DFT results

## amorphous Al2O3 with 7.2 OH per nm², reaction O-H* + MoO2Cl2 → O-MoO2Cl* + HCl at a full inhibitor layer of 1,2-ethanedithiol (bound by ethanedithiol + OH* → C2H5S2* + H2O; 2.7 per nm²), less one molecule per cell,, 1.11 nm² cell
rev-vdW-DF2//r2SCAN+rVV10 results
remark: not checked against measurements; one patch of a glass that a learned potential made; the slab has a lower form
ETS − E(separated reactants): -0.29 eV
activation barrier relative to the adsorbed state: 1.02 eV
reaction energy to the adsorbed products, relative to the separated reactants: -0.88 eV
ΔE_rxn (separated reactants → separated products): -0.31 eV

## clean Mo(110), reaction Mo(NtBu)2(NMe2)2 → Mo(NtBu)2(NMe2)* + NMe2* (Mo(NtBu)2(NMe2)2 = bis(tert-butylimido)bis(dimethylamido)molybdenum) at a full inhibitor layer of butylphosphonic acid (bound by BuPO3H2 → PC4H10O3* + ½ H2; 5.9 per nm²), less one molecule per cell,, surface cell area 1.54 nm²
optB88-vdW//r2SCAN+rVV10 results
remark: not checked against measurements; a surface atom is drawn up, over an unknown barrier; its electronic state is in doubt; the inhibitors move aside, over an unknown barrier; the reference layer relaxed to a lower form; the top may be a constrained point on the way into the layer
ETS − E(separated reactants): 7.60 eV
transition-state destabilization by the inhibitor (positive if raised), inhibited minus uninhibited surface at their respective best sites: 11.63 eV

## amorphous Si3N4, surface groups: 4.3 NH2/nm² + 4.3 NH/nm², reaction N-H* + HfCp(NMe2)3 → N-Hf(C5H5)(NMe2)2* + HNMe2 (HfCp(NMe2)3 = (cyclopentadienyl)tris(dimethylamido)hafnium) at a full inhibitor layer of benzenethiol (bound by PhSH + NH2* → C6H5S* + NH3; 3.4 per nm²), less one molecule per cell,, surface cell area 1.16 nm²
HSE06-D3(BJ)//r2SCAN+rVV10 results
remark: not checked against measurements; its edge-sharing tetrahedra may be unusually reactive; one patch of a glass that a learned potential made; the slab has a lower form
ETS − E(separated reactants): 0.79 eV
activation barrier relative to the adsorbed state: 1.71 eV
transition-state destabilization by the inhibitor (positive if raised), inhibited minus uninhibited surface at their respective best sites: 1.39 eV
reaction energy to the adsorbed products, relative to the separated reactants: 0.69 eV
ΔE_rxn (separated reactants → separated products): 0.06 eV

## bare TiN(100) surface, reaction Ru(dmbd)(CO)3 → Ru(CO)3* + dmbd* (Ru(dmbd)(CO)3 = tricarbonyl(2,3-dimethylbutadiene)ruthenium) at a full inhibitor layer of aniline (bound by aniline → C6H6N* + ½ H2; 4.5 per nm²), surface cell area 1.78 nm²
optB88-vdW//r2SCAN+rVV10 results
remark: not checked against measurements; from a constrained structure, not a true saddle; the inhibitors move aside, over an unknown barrier
ETS − E(separated reactants): 5.44 eV
transition-state destabilization by the inhibitor (positive if raised), inhibited minus uninhibited surface at their respective best sites: 6.36 eV

## 4H-SiC(000-1) with single-bilayer steps and hydrogen passivation everywhere but the reaction site, reaction C3H8(g) → CH(CH3)2* + H* (dissociative adsorption) at two neighbouring atoms of a step's edge (bare Si and bare Si), 2.62 nm² supercell
r2SCAN+rVV10 results
remark: this method missed its lab check on barriers; a spin crossing wasn't calculated; a structure isn't fully relaxed; its electronic state is in doubt
saddle-point energy relative to the separated reactants: 0.70 eV

## clean Ru(0001), reaction [C4H10O3P]H* + Hf(NMe2)4 → [C4H10O3P]Hf(NMe2)3* + HNMe2 (Hf(NMe2)4 = tetrakis(dimethylamido)hafnium) at a full inhibitor layer of butylphosphonic acid (bound by BuPO3H2 → PC4H10O3* + ½ H2; 5.7 per nm²), surface cell area 1.57 nm²
r2SCAN+rVV10 results
remark: not checked against measurements; a lower path may exist; from a constrained structure, not a true saddle; the reference layer relaxed to a lower form
ETS − E(separated reactants): 5.01 eV
activation barrier relative to the adsorbed state: 5.68 eV

## amorphous Ta2O5 with 4.7 OH/nm², reaction [C6H6N]* + Ru(tmm)(CO)3 → [C6H6N]Ru(tmm)(CO)2* + CO (Ru(tmm)(CO)3 = tricarbonyl(trimethylenemethane)ruthenium) at a full inhibitor layer of aniline (bound by aniline + OH* → C6H6N* + H2O; 3.9 per nm²), surface cell area 1.27 nm²
HSE06-D3(BJ)//r2SCAN+rVV10 results
remark: not checked against measurements; one patch of a glass that a learned potential made; the slab has a lower form
ETS − E(separated reactants): 1.94 eV
activation barrier relative to the adsorbed state: 2.50 eV
reaction energy to the adsorbed products, relative to the separated reactants: 1.92 eV
ΔE_rxn (separated reactants → separated products): 1.93 eV

## amorphous SiO2 with one OH group per six Si atoms (Si36O75H6 model), reaction Si-OH + HF → Si-F + H2O of one molecule with one Si-OH bond, lowest located in a site search for this bond type
r2SCAN+rVV10 results
remark: barely checked against measurements; the glass is a bond-switching model; probably about 0.2 eV too low, to judge by coupled cluster on molecules
transition-state energy relative to the gas-phase molecule and pristine glass: 0.30 eV

## amorphous HfO2 with 6.7 OH per nm², reaction O-H* + MoCl5 → O-MoCl4* + HCl at a full inhibitor layer of 3-hexyne (bound by hexyne + H* → C6H11*; 2.5 per nm²), less one molecule per cell,, 1.19 nm² cell
rev-vdW-DF2//r2SCAN+rVV10 results
remark: not checked against measurements; from a constrained structure, not a true saddle; one patch of a glass that a learned potential made; the true top may be higher
ETS − E(separated reactants): -1.20 eV
activation barrier relative to the adsorbed state: -0.08 eV
transition-state destabilization by the inhibitor (positive if raised), inhibited minus uninhibited surface at their respective best sites: 0.43 eV

## bare Cu(111), reaction Ru(EtCp)2 → C14H17Ru* + H* (by C-H scission; Ru(EtCp)2 = bis(ethylcyclopentadienyl)ruthenium) at a full inhibitor layer of HCOOH (bound by HCOOH → CHO2* + ½ H2; 6.7 per nm²), less one molecule per cell,, 1.48 nm² cell
r2SCAN+rVV10 results
remark: not checked against measurements; an unconfirmed saddle
ETS − E(separated reactants): 0.80 eV
activation barrier relative to the adsorbed state: 1.77 eV
transition-state destabilization by the inhibitor (positive if raised), inhibited minus uninhibited surface at their respective best sites: 0.84 eV

## Cu2O(100) with a bridging OH density of 5.6 nm⁻², as a model of the native oxide on Cu, reaction O-H* + MoOCl4 → O-MoOCl3* + HCl, surface cell area 1.43 nm²
optB88-vdW//r2SCAN+rVV10 results
remark: r2SCAN+rVV10 missed its lab check on barriers; a spin crossing wasn't calculated
ETS − E(separated reactants): -1.68 eV

## amorphous SiO2 with 4.1 OH per nm², reaction [C2F3O2]* + Ru(EtCp)2 → EtCp* + [C2F3O2]Ru(EtCp) (Ru(EtCp)2 = bis(ethylcyclopentadienyl)ruthenium) at a full inhibitor layer of CF3COOH (bound by CF3COOH + OH* → C2O2F3* + H2O; 3.4 per nm²), less one molecule per cell,, 1.45 nm² cell
optB88-vdW//r2SCAN+rVV10 results
remark: not checked against measurements; a higher saddle may lie on the way; from a constrained structure, not a true saddle; one patch of a glass that a learned potential made; the slab has a lower form
ETS − E(separated reactants): 1.29 eV
activation barrier relative to the adsorbed state: 2.43 eV

## clean W(110), reaction [C4H10O3P]H* + HfCp(NMe2)3 → [C4H10O3P]Hf(C5H5)(NMe2)2* + HNMe2 (HfCp(NMe2)3 = (cyclopentadienyl)tris(dimethylamido)hafnium) at a full inhibitor layer of butylphosphonic acid (bound by BuPO3H2 → PC4H10O3* + ½ H2; 5.4 per nm²), surface cell area 1.48 nm²
r2SCAN+rVV10 results
remark: not checked against measurements; from a constrained structure, not a true saddle
ETS − E(separated reactants): 5.51 eV
activation barrier relative to the adsorbed state: 6.20 eV

## Si(100)-(2×1):H with one H per dimer atom, reaction Si-H* + Hf(NMe2)4 → Si-NMe2* + HfH(NMe2)3 (Hf(NMe2)4 = tetrakis(dimethylamido)hafnium) at a full inhibitor layer of butylphosphonic acid (bound by BuPO3H2 + H* → PC4H10O3* + H2; 5.1 per nm²), less one molecule per cell,, surface cell area 1.18 nm²
optB88-vdW//r2SCAN+rVV10 results
remark: not checked against measurements; a structure isn't fully relaxed; a surface atom is drawn up, over an unknown barrier; from a constrained structure, not a true saddle; other bonds change too
ETS − E(separated reactants): 3.08 eV
activation barrier relative to the adsorbed state: 4.06 eV

## borophosphosilicate glass (BPSG) with 3 B and 2 P atoms per 14 Si atoms (Si28B6P4O75 cell), reaction P-O + H2 → P-H + H-O of one molecule with one P-O bond, for cleavage of an individual 1.56 Å P–O bond chosen for a low-lying transition state, target P bearing 4 O, departing O shared by 1 P and 1 Si, bridging angle 152°
rev-vdW-DF2 on r2SCAN+rVV10 geometries results
remark: barely checked against measurements; the glass is a bond-switching model; other bonds change too; probably about 0.2 eV too low, to judge by coupled cluster on molecules; the highest of 3 saddles; the H passes by way of another atom; a higher saddle may lie on the way
transition-state energy relative to the gas-phase molecule and pristine glass: 1.64 eV
barrier height from the molecule's lowest-energy configuration adjacent to the bond: 1.27 eV

## amorphous Si36F8O68 representing fluorosilicate glass (SiOF) with 7 at.% F, reaction Si-O + H2 → Si-H + H-O of one molecule with one Si-O bond, at one Si–O bond (1.62 Å) chosen for its low-lying transition state, where the attacked Si has 1 F and 3 O neighbors and the leaving O has 2 Si neighbors and a bond angle of 135°
PBE0-D3(BJ) on r2SCAN+rVV10 geometries results
remark: barely checked against measurements; the glass is a bond-switching model; probably about 0.2 eV too low, to judge by coupled cluster on molecules
transition-state energy relative to the gas-phase molecule and pristine glass: 2.32 eV
barrier height from the molecule's lowest-energy configuration adjacent to the bond: 2.45 eV

## organosilica glass (SiCOH) with Si:CH3 = 3:2 (model composition Si27C18O45H54), reaction Si-CH3 + HBr → Si-Br + CH4 of one molecule with one Si-CH3 bond, one bond chosen for product stability, 1.85 Å long, coordination 3 O + 1 C at the attacked Si and 3 H + 1 Si at the leaving C, angles to the bond at that C 111°, 111°, 111°
r2SCAN+rVV10 results
remark: barely checked against measurements; the glass is a bond-switching model; probably about 0.2 eV too low, to judge by coupled cluster on molecules
transition-state energy relative to the gas-phase molecule and pristine glass: 1.50 eV
barrier height from the molecule's lowest-energy configuration adjacent to the bond: 1.61 eV

## amorphous TiO2 with 4.1 OH/nm², reaction O-H* + MoO2Cl2 → O-MoO2Cl* + HCl at a full inhibitor layer of butanethiol (bound by BuSH + OH* → C4H9S* + H2O; 2.7 per nm²), less one molecule per cell,, surface cell area 1.46 nm²
r2SCAN+rVV10 results
remark: not checked against measurements; one patch of a glass that a learned potential made
ETS − E(separated reactants): -0.36 eV
activation barrier relative to the adsorbed state: 1.16 eV
transition-state destabilization by the inhibitor (positive if raised), inhibited minus uninhibited surface at their respective best sites: 0.51 eV
reaction energy to the adsorbed products, relative to the separated reactants: -0.62 eV
ΔE_rxn (separated reactants → separated products): -0.36 eV

## a-SiCN:H (39 at.% H, Si36N22C28H54), reaction Si-CH3 + NH3 → Si-NH2 + CH4 of one molecule with one Si-CH3 bond, for one 1.86 Å Si–C bond selected for low transition-state energy, attacked Si coordinated by 2 N and 2 C, leaving C by 3 H and 1 Si, at 110°, 111° and 112° to the breaking bond
r2SCAN on r2SCAN+rVV10 geometries results
remark: barely checked against measurements; the glass is a bond-switching model; probably about 0.2 eV too low, to judge by coupled cluster on molecules
transition-state energy relative to the gas-phase molecule and pristine glass: 1.92 eV
barrier height from the molecule's lowest-energy configuration adjacent to the bond: 2.09 eV

## hydrogenated amorphous silicon, with 10% H (modelled as H12Si108), reaction Si-Si + H2 → Si-H + H-Si of one molecule with one Si-Si bond, at one 2.43 Å bond picked for a low product, with the attacked Si bonded to 4 Si, and the leaving Si to 4 Si at angles of 62°, 91° and 119° to the bond
r2SCAN on r2SCAN+rVV10 geometries results
remark: barely checked against measurements; a learned potential made the glass; some cells of the glass have a lower form; probably about 0.2 eV too low, to judge by coupled cluster on molecules; the highest of 2 saddles; a higher saddle may lie on the way
transition-state energy relative to the gas-phase molecule and pristine glass: 1.46 eV

## clean Co(0001), reaction Ru(EtCp)2 → Ru(EtCp)* + EtCp* (Ru(EtCp)2 = bis(ethylcyclopentadienyl)ruthenium) at a full inhibitor layer of butanethiol (bound by BuSH → C4H9S* + ½ H2; 6.1 per nm²), surface cell area 1.47 nm²
optB88-vdW//r2SCAN+rVV10 results
remark: not checked against measurements; a surface atom is drawn up, over an unknown barrier; the top may be a constrained point on the way into the layer
ETS − E(separated reactants): 4.07 eV
transition-state destabilization by the inhibitor (positive if raised), inhibited minus uninhibited surface at their respective best sites: 4.52 eV

## amorphous InGaZnO4 with 6.9 OH/nm², reaction O-H* + MoO2Cl2 → O-MoOCl2(OH)*, surface cell area 1.16 nm²
optB88-vdW//r2SCAN+rVV10 results
remark: r2SCAN+rVV10 missed its lab check on barriers; a lower path may exist; one patch of a glass that a learned potential made; the slab has a lower form
ETS − E(separated reactants): -1.08 eV

## clean Pt(111), reaction [C5H6O2]H* + Hf(NMe2)4 → [C5H6O2]Hf(NMe2)3* + HNMe2 (Hf(NMe2)4 = tetrakis(dimethylamido)hafnium) at a full inhibitor layer of acetylacetone (enol) (bound by Hacac → C5H7O2* + ½ H2; 2.4 per nm²), surface cell area 1.67 nm²
r2SCAN+rVV10 results
remark: not checked against measurements
ETS − E(separated reactants): -0.79 eV
activation barrier relative to the adsorbed state: 0.08 eV
reaction energy to the adsorbed products, relative to the separated reactants: -2.37 eV
ΔE_rxn (separated reactants → separated products): -1.60 eV

## vitreous GeS2, reaction Ge-S + HF → Ge-F + H-S of one molecule with one Ge-S bond, attack at the Ge of one GeS4 unit, 2.23 Å bond taken as typical, leaving S shared by 2 Ge with a bridging angle of 109°
r2SCAN+rVV10 results
remark: barely checked against measurements; a learned potential made the glass; probably about 0.2 eV too low, to judge by coupled cluster on molecules
transition-state energy relative to the gas-phase molecule and pristine glass: 0.91 eV
barrier height from the molecule's lowest-energy configuration adjacent to the bond: 0.94 eV